DFT results

γ-SrRh2As2(001) surface by the study of adsorption in HSE06 (starting from r²SCAN's structures) => hybrid-DFT (HSE06) adsorption energy for *H 0.53 eV, CO adsorption energy (HSE06) -0.411 eV, difference in adsorption energy (H minus CO) at the HSE06 level 0.94 eV
Rh5Al2As (Pbam), (201) surface by the study of adsorption in HSE06 (starting from r²SCAN's structures) => hybrid-DFT (HSE06) adsorption energy for *H -0.91 eV, CO adsorption energy (HSE06) -2.17 eV, difference in adsorption energy (H minus CO) at the HSE06 level 1.26 eV
NiAs-type RhBi (P63/mmc), (11-20) surface by the study of adsorption in HSE06 (starting from r²SCAN's structures) => hybrid-DFT (HSE06) adsorption energy for *H -0.66 eV, CO adsorption energy (HSE06) -1.69 eV, difference in adsorption energy (H minus CO) at the HSE06 level 1.03 eV
Ta3GaN(130) surface (Cmcm) by the study of adsorption in HSE06 (starting from r²SCAN's structures) => hybrid-DFT (HSE06) adsorption energy for *H -0.89 eV, OH adsorption energy (HSE06) -1.119 eV, difference in adsorption energy (H minus OH) at the HSE06 level 0.23 eV
AgGaTe2 (I-42d), (110) surface by the study of adsorption in HSE06 (starting from r²SCAN's structures) (remark: at this coverage) => hybrid-DFT (HSE06) adsorption energy for *H 0.84 eV
Mo5C2(100) surface (C2/c) by the study of adsorption in HSE06 (starting from r²SCAN's structures) => hybrid-DFT (HSE06) adsorption energy for *H -0.62 eV, hybrid-DFT (HSE06) adsorption energy for *Cl -1.92 eV, HSE06 adsorption energy of H relative to that of Cl 1.29 eV
ScNi4P3(001) surface (Amm2) by the study of adsorption in HSE06 (starting from r²SCAN's structures) => hybrid-DFT (HSE06) adsorption energy for *H -0.669 eV, CO adsorption energy (HSE06) -1.29 eV, difference in adsorption energy (H minus CO) at the HSE06 level 0.62 eV
CuAu-type InGaAs2(112) surface by the study of adsorption in HSE06 (starting from r²SCAN's structures) => hybrid-DFT (HSE06) adsorption energy for *H 0.60 eV